* low-density amorphous structure of InGaZnO<sub>4</sub> at 5.24 grams per cubic centimetre, In atom (bonded to 6 O; 2.55 Å from the defect) at an O vacancy holding two H (charge +2; as one H on metal and a hydroxyl; the missing O was bonded to 1 In, 1 Ga and 1 Zn; nearest metals Ga at 1.6 Å, Zn at 2.0 Å, Zn at 3.0 Å, In at 3.0 Å and In at 3.6 Å): r²SCAN (remark: such values missed their lab check, which had only other elements; a learned potential made the glass) quadrupole coupling C_Q of ¹¹⁵In -239 MHz, field-gradient asymmetry η 0.75
* diamond cubic Si [#227], Be at a substitutional site (Be<sub>Si</sub>): DD-RSH-CAM (remark: a further charge may be stable) highest stable charge 0.00 e, lowest stable charge -2 e
* amorphous In-Ga-Zn oxide (In:Ga:Zn = 1:1:2), O atom (bonded to 1 Ga and 2 Zn; 3.29 Å from the defect) at an O vacancy holding one H (charge +1; as H on metal; the missing O was bonded to 2 In and 2 Zn; nearest metals In at 1.9 Å, Zn at 2.5 Å, In at 2.6 Å, Zn at 3.0 Å and Zn at 3.4 Å): LAK on r2SCAN geometries (remark: such values missed their lab check; a learned potential made the glass) quadrupole coupling C_Q of ¹⁷O 4.27 MHz
* the second transition state in the aqueous cleavage of the In-O bond of In(OH)2(H2O)-OIn(OH)2(H2O) (a cluster model of In2O3) by HBr, 3 further explicit waters, etchant at 1 mol/L, its parts already together, a path on which the metal first binds the new group; at this point: In-O breaks: B3LYP-D4/C-PCM In-O distance (bond to the leaving group) 2.960 Å, magnitude of the imaginary frequency 90 cm-1
* CCHCHCCC* on Ru(10-11): r2SCAN+rVV10//rev-vdW-DF2 (remark: the same calculation in rev-vdW-DF2 missed its lab check) formation energy (against CH4(g) and H2(g)) 5.91 eV
* an isolated pair of neutral C and Al atoms, lowest electronic state found, relative to the separate atoms: scalar-relativistic MP2 (remark: not checked against measurements) interaction energy (0.7 Å apart) 81.39 eV, interaction energy (0.8 Å apart) 52.69 eV, interaction energy (0.9 Å apart) 35.12 eV, interaction energy (1 Å apart) 23.24 eV, interaction energy (1.1 Å apart) 14.84 eV, interaction energy (1.2 Å apart) 9.013 eV
* gas-phase dissociation Si(CH2SiMe3)Cl3 → Si(CH2SiMe3)Cl2 + Cl: PBE0-D3(BJ)//ωB97X-D3(BJ) (remark: not checked against measurements) bond dissociation energy at 0 K 4.66 eV
* MgO [#225], As incorporated on the O sublattice (As<sub>O</sub>), defect charge of -1: HSE06 (partly with r2SCAN force constants) + T-matrix (remark: not checked against measurements; the defect's scattering is probably a little low; a weak resonance can come from the cell's size) resonant phonon-scattering frequency 4.6 THz
* an adlayer of NO on Al/Rh-terminated RhAl(110), 1.01 nm² cell: r2SCAN+rVV10//rev-vdW-DF2 (remark: not checked against measurements; lies above a mixture of thinner and denser layers in rev-vdW-DF2) mean adsorption energy per adsorbate (negative if bound) (8.9 per nm²) -1.46 eV, mean adsorption energy per adsorbate (negative if bound) (9.9 per nm²) -1.41 eV
* gas-phase dissociative electron attachment e⁻ + Pd(hfac) → Pd + hfac⁻, hfac: hexafluoroacetylacetonato: PBE0-D3(BJ)//ωB97X-D3(BJ) (remark: not checked against measurements) thermochemical threshold energy at 0 K -0.96 eV
* amorphous indium-zinc oxide (1:1 In:Zn), In atom (bonded to 6 O; 3.75 Å from the defect) at interstitial H (charge -1; as H on metal; nearest metals In at 1.8 Å, In at 2.0 Å, In at 2.9 Å, In at 2.9 Å and In at 3.0 Å): r²SCAN (remark: such values missed their lab check, which had only other elements; a learned potential made the glass; usually not the lowest form at this charge) quadrupole coupling C_Q of ¹¹⁵In -132 MHz, field-gradient asymmetry η 0.31
* dissociation of aqueous [NbO(C<sub>6</sub>H<sub>5</sub>O<sub>2</sub>)(OH)<sub>2</sub>(H<sub>2</sub>O)] into H⁺ and [NbO(C<sub>6</sub>H<sub>4</sub>O<sub>2</sub>)(OH)<sub>2</sub>(H<sub>2</sub>O)]⁻, ligand, in any protonation state: catecholate: ωB97M-V/SMD//B3LYP-D4 with 12 explicit outer waters (remark: this method missed its lab check; the method's mean absolute error on like measurements is 1.6 log units) pKa at 25 °C 2.5, standard Gibbs energy of reaction at 25 °C 14.1 kJ/mol
* free-standing 2H-WS<sub>2</sub> monolayer with Fe at the W site: HSE06 (remark: such sites, shapes and spins missed their lab check) Bader charge of the Fe atom (charge -1) 1.16 e, net spin moment (charge -2) 4 μB, distance from the Fe atom to its nearest neighbour, S (charge -2) 2.43 Å, Bader charge of the Fe atom (charge -2) 1.20 e
* adsorbate-free CoSi<sub>2</sub>(111) cut to expose an intact Si-Co-Si sandwich layer, surface Si atom (bonded to 3 Co and 2 Si, and to Co of the adsorbate; level with the adsorbate-free surface's top heavy atom) beside reacted Co2(CO)8 (split into 2 × C4CoO4 (on Co and Si)), adsorbed at a surface density of 0.91 × 10¹⁴ per cm²: r2SCAN ΔSCF on r2SCAN+rVV10 geometries (remark: its lab check passed, but had no case like this; other products may be lower) core-level Si 2p3/2 binding energy (from the Fermi level, calibrated to one measured line) 99.06 eV, core-level Si 2p3/2 binding-energy shift (relative to the substrate's own line) -0.33 eV, initial-state part of the Si 2p3/2 shift (relative to the substrate's own line) -0.24 eV, final-state (screening) part of the Si 2p3/2 shift (relative to the substrate's own line) -0.09 eV
* ZrO<sub>2</sub>:Ce (Pca2₁, Ce on 12.5% of cation sites), ε<sub>biax</sub> = +2%, (001) film, one Zr<sub>28</sub>Ce<sub>4</sub>O<sub>64</sub> SQS, monodomain, axes: 1 long, 3 along P (P = 0 in fluorite): r2SCAN+rVV10 (remark: not checked against measurements) elastic constant C44 76 GPa, elastic constant C55 60 GPa, elastic constant C66 88 GPa
* (111)-stacked superlattice of perovskite-structured SrTiO<sub>3</sub> and BaTiO<sub>3</sub>, 2 and 2 cation planes in turn, stress-free, space group Cm, pseudocubic axes a ≤ b ≤ c: LDA (remark: not checked against measurements; omits the quantum motion that keeps real SrTiO3 non-polar) mean polar displacement of Ti along a 0.047 Å, mean polar displacement of Ti along b 0.047 Å, mean polar displacement of Ti along c 0.058 Å
* SiCl<sub>4</sub>/GaAs(100)-(2×2), As dimers with one H apiece, molecular adsorption, coverage 0.78 nm⁻²: r2SCAN+rVV10 (remark: not checked against measurements) adsorption energy (negative if bound) -0.41 eV
* amorphous In-Ga-Zn oxide (In:Ga:Zn = 4:2:3), O atom (neighbours Ga at 1.87 Å (which has 4 O), Ga at 1.90 Å (4 O), In at 2.23 Å (5 O), In at 2.62 Å (5 O); 2.4 Å from the defect) at an O vacancy holding one H (charge +1; as H on metal; the missing O was bonded to 3 In; nearest metals In at 2.0 Å, In at 2.2 Å, In at 2.2 Å, Ga at 3.0 Å and Zn at 3.1 Å): r²SCAN (remark: not checked against measurements; a learned potential made the glass; without the cell's charged background, about 0.2 eV higher per unit of positive charge; with the core hole its sign may differ) initial-state O 1s binding-energy shift (relative to its element's mean in the defect-free film) 0.49 eV, initial-state O 1s binding-energy shift (relative to the same atom without the defect) 0.59 eV
* gaseous ZnMe(NHtBu), name: (tert-butylamido)(methyl)zinc: ωB97M-V//ωB97X-D3(BJ) (remark: not checked against measurements) vertical ionization energy 7.86 eV, adiabatic ionization energy 7.65 eV
* perovskite SrHfO<sub>3</sub> with 1 Hf replaced by Nb and 1 O by N in a supercell of 8 formula units, most stable configuration found, fully relaxed cell, P1 symmetry: r2SCAN+rVV10 (remark: not checked against measurements) share of O in the valence band edge 0.47, share of N in the valence band edge 0.37, share of Nb in the valence band edge 0.10, share of Hf in the valence band edge 0.05, share of Nb in the conduction band edge 0.58, share of Hf in the conduction band edge 0.27
* SiO2 on the polar faces of 4H-SiC (model 3), Si dangling bond (backed by three C) (charge -1; 0.4 Å into the 4H-SiC from the interface at the Si face (0001) of 4H-SiC; nearest its centre are Si at 0.0 Å, C at 2.0 Å and C at 2.0 Å) in a stack: PBEsol on HSE06 geometries (remark: atoms' shifts narrowly missed their lab check; one small model of the interface) initial-state Si 2p binding-energy shift caused by the defect (mean over 4 atoms 3.3 Å from the defect's centre) -0.56 eV, initial-state O 1s binding-energy shift caused by the defect (one atom 3.3 Å from the defect's centre) -0.50 eV, initial-state O 1s binding-energy shift caused by the defect (mean over 2 atoms 3.5 Å from the defect's centre) -0.46 eV
* CrB-type YSi [#63], cell edges c, a, b in order of increasing length: RPBE + Boltzmann transport with electron-phonon scattering (remark: the same calculation in r2SCAN missed its lab check) phonon-limited resistivity at 295 K (along a) 73.7 μΩ cm, phonon-limited resistivity at 295 K (along b) 38.9 μΩ cm, phonon-limited resistivity at 295 K (along c) 12.2 μΩ cm, phonon-limited resistivity at 295 K (from the conductivity's mean over directions) 24.7 μΩ cm, electron mean free path at 295 K, as ρλ over the phonon-limited resistivity 7.68 nm
* surface decomposition of CH<sub>3</sub>NH* to CH<sub>2</sub>NH* + H* on the Si termination of NiSi<sub>2</sub>(111): optB88-vdW//rev-vdW-DF2 (remark: the same calculation in rev-vdW-DF2 missed its lab check) activation barrier from the adsorbed reactant 1.06 eV
* TiAl3-type HfGa<sub>3</sub>: r2SCAN + Boltzmann transport with electron-phonon scattering (remark: this method missed its lab check on Hall coefficients for a constant mean free path; the functionals disagree on the Hall coefficient's sign) ordinary weak-field Hall coefficient at 295 K (negative if electron-like) (field along a) -0.191 ×10⁻¹⁰ m³/C, ordinary weak-field Hall coefficient at 295 K (negative if electron-like) (field along c) 1.05 ×10⁻¹⁰ m³/C, ordinary weak-field Hall coefficient at 295 K (negative if electron-like) (averaged over directions) 0.224 ×10⁻¹⁰ m³/C, phonon-limited Hall mobility at 295 K (from the means over directions) 2.0 cm²/(V s)
* aqueous cleavage of the Si-O bond of Si(OH)2-O in the ring Si(OH)2O(SiH2O) (a cluster model of strained SiO2) by F⁻, associative pathway, 3 additional explicit waters, etchant concentration 1 mol/L: DLPNO-CCSD(T)/CBS//B3LYP-D4 plus ωB97M-V/SMD solvation (remark: this method missed its lab check) Gibbs energy barrier at 25 °C (largest rise from the reactants or any minimum reached first) 28.6 kJ/mol, log10 of the Eyring rate per bond in s⁻¹ (25 °C, 1 mol/L of etchant) 7.8
* alpha-quartz SiO2 [P3221], Zn on Si's site, charge -2, atom: O with 1 Si at 1.56 Å and 1 Zn at 1.92 Å, 1.9 Å from the defect: HSE06 ΔSCF on r2SCAN geometries (remark: such values missed their lab check) core-level O 1s binding-energy shift (relative to the perfect crystal) -4.31 eV
* hydroxylated m-HfO<sub>2</sub>(-111) with 2.3 terminal and 2.3 bridging OH groups per nm², band of the torsion of CH3 bonded to Si (one mode per cell) at the reacting site after the step O-H* + SiMe2(NMe2)2 → O-SiMe2(NMe2)* + HNMe2, simulation cell of 1.3 nm²: PBEsol (remark: not checked against measurements; the product may have lower forms; less sure, as it couples to atoms that were held) infrared intensity (per cell, field normal to the surface) 0.4 km/mol
* gaseous SiHMe2Cl, name: chlorodimethylsilane: PBE0-D3(BJ)//ωB97X-D3(BJ) (remark: not checked against measurements; the ion is at best metastable) anion vertical detachment energy 1.81 eV
* gas-phase dissociative electron attachment e⁻ + SiF2(OSiMe3) → SiF2⁻ + OSiMe3: r2SCAN-D4//ωB97X-D3(BJ) (remark: not checked against measurements) thermochemical threshold energy at 0 K 3.35 eV
* the reaction Nb(Cp)* → Nb* + (Cp)* on Si-terminated NbSi2(10-12): harmonic transition-state theory on optB88-vdW//rev-vdW-DF2 (remark: the same calculation in rev-vdW-DF2 missed its lab check on barriers; a much lower path may exist; DFT didn't follow the whole path) log10 of the forward rate constant in s⁻¹ (200 °C) -18.6, log10 of the forward rate constant in s⁻¹ (300 °C) -13.1, log10 of the forward rate constant in s⁻¹ (400 °C) -9.2
* amorphous In-Ga-Zn oxide (In:Ga:Zn = 1:2:1), O atom (of a hydroxyl; neighbours Ga at 1.87 Å (which has 4 O), In at 2.21 Å (6 O), Zn at 2.30 Å (5 O); H at 0.977 Å; 0.98 Å from the defect) at interstitial H (charge +1; as a hydroxyl; nearest metals Ga at 2.4 Å, Zn at 2.7 Å, In at 2.7 Å, Ga at 2.8 Å and In at 3.0 Å), 1 eV broadening, energy scale calibrated to ZnO's measured peak: r2SCAN with half a core hole (remark: not checked against measurements; a learned potential made the glass) peak cross-section of the O K-edge absorption (1st of 2 peaks) 1.46 Mb, peak cross-section of the O K-edge absorption (2nd of 2 peaks) 1.02 Mb
* bond scission in Ta(CH<sub>3</sub>O)<sub>3</sub>(NH)* to give Ta(CH<sub>3</sub>O)<sub>2</sub>(NH)* and CH<sub>3</sub>O* on the N-terminated ε-TaN(10-11) slab: rev-vdW-DF2 (remark: this method missed its lab check) activation barrier from the adsorbed reactant 0.58 eV